First-principles data

C1 Si1 (#186), B substituting for C at the Si-core basal-plane 30° Shockley partial, 4H polytype, Burgers vector 1/3⟨1-100⟩, line along ⟨11-20⟩, glide plane (0001), core structure: glide set, with its core atoms paired along the line, one defect per 12.3 Å of line | DFT (r2SCAN) (remark: this method missed its lab check in Si) | binding energy to the dislocation (positive = attractive) at a Fermi level 0.44 eV above the VBM 1.60 eV | binding energy to the dislocation (positive = attractive) at a Fermi level 2.44 eV above the VBM 0.53 eV
Si (Fd-3m), V on Si's site at the 30° Shockley partial, Burgers vector 1/6⟨112⟩, line along ⟨110⟩, glide plane (111), core structure: glide set, with its core atoms paired along the line, one defect per 15.4 Å of line | HSE06 on r²SCAN geometries (remark: the same calculation in r2SCAN missed its lab check; for the charge and state that HSE06 prefers) | binding energy to the dislocation (positive = attractive) at a Fermi level 0.16 eV above the VBM 0.85 eV | binding energy to the dislocation (positive = attractive) at a Fermi level 1.11 eV above the VBM 0.53 eV
Cu (Fm-3m), In on Cu's site at the 1/2⟨110⟩ 60° dislocation, Burgers vector 1/2⟨110⟩, line along ⟨110⟩, glide plane (111), one defect per 7.6 Å of line | r²SCAN on PBEsol geometries (remark: this method missed its lab check) | segregation energy to the dislocation, sign chosen so that positive means attraction 0.43 eV
Ga1 N1 (#186), substitutional Na on the Ga site at a pure-screw threading dislocation (b = c), b = [0001], line direction [0001], lowest-energy core found, one defect every 10.4 Å along the line | DFT (r2SCAN) (remark: this method missed its lab check in Si) | binding energy to the dislocation (positive = attractive) at a Fermi level 1.02 eV above the VBM 3.46 eV | binding energy to the dislocation (positive = attractive) at a Fermi level 2.25 eV above the VBM 1.86 eV
Mo (Im-3m), Pt on Mo's site at the 1/2⟨111⟩ 71° mixed dislocation, Burgers vector 1/2⟨111⟩, line along ⟨111⟩, glide plane (110), one defect per 8.1 Å of line | DFT-PBEsol (remark: the same calculation in r2SCAN missed its lab check in other metals) | segregation energy to the dislocation, sign chosen so that positive means attraction 0.87 eV
Ru (#194), ruthenium interstitial at an ⟨a⟩ edge dislocation with (0001) glide plane, Burgers vector b = 1/3⟨11-20⟩, dislocation line ∥ ⟨1-100⟩, glide plane (0001), defect spacing along the line 9.3 Å | RPBE on PBEsol geometries (remark: the same calculation in r2SCAN missed its lab check in other metals; may not be converged with the cell's size) | segregation energy to the dislocation, sign chosen so that positive means attraction 7.41 eV
As1 Ga1 (#216), substitutional S on the As site at a perfect screw dislocation, Burgers vector 1/2⟨110⟩, line along ⟨110⟩, core structure: glide set, reconstructed with a double period, one defect per 16.0 Å of line | DFT (r2SCAN) (remark: this method missed its lab check in Si) | E_b to the dislocation (E_b > 0 attractive), E_F at midgap, q_core = -1, q_bulk = +1 0.70 eV | defect–dislocation binding energy for q = +1, positive for attraction 0.54 eV
Ge (#227), B dopant on the Ge lattice site at the Shockley partial with 90° between its line and Burgers vector, Burgers vector 1/6⟨112⟩, line along ⟨110⟩, glide plane (111), core structure: glide set, with the double-period reconstruction, one defect per 16.1 Å of line | HSE06 on r²SCAN geometries (remark: the same calculation in r2SCAN missed its lab check in Si; an electronic state is unsure) | defect–dislocation binding energy for q = -1, positive for attraction 0.38 eV
W (#229), W-site Zn impurity at the screw dislocation (b = 1/2⟨111⟩), b = 1/2⟨111⟩, line direction ⟨111⟩, defect spacing of 8.2 Å along the line | r²SCAN on PBEsol geometries (remark: this method missed its lab check) | segregation energy to the dislocation, sign chosen so that positive means attraction 0.77 eV
Ga1 P1 (#216), Mn substituting for Ga at the P core of a 30° Shockley partial, Burgers vector 1/6⟨112⟩, line along ⟨110⟩, glide plane (111), core structure: glide set, with its core atoms paired along the line, one defect per 15.4 Å of line | DFT (r2SCAN) (remark: this method missed its lab check in Si; includes the potential of a charged line, which depends on the cell) | binding energy to the dislocation (positive = attractive) at a Fermi level 0.29 eV above the VBM 0.74 eV | binding energy to the dislocation (positive = attractive) at a Fermi level 1 eV above the VBM 0.61 eV
Cd1 Te1 (#216), Mg_Cd substitutional defect at a 30° Shockley partial with Cd core, Burgers vector 1/6⟨112⟩, line along ⟨110⟩, glide plane (111), core structure: glide set, unreconstructed, one defect per 18.5 Å of line | HSE06 on r²SCAN geometries (remark: the same calculation in r2SCAN missed its lab check in Si; only the best place tried, as it's hardly bound or is repelled) | defect–dislocation binding energy for q = 0, positive for attraction 0.02 eV